formula, theory, net magnetic moment μ [μ_B/atom]
johachidolite (AlCaB3O7), r²SCANh, 0.00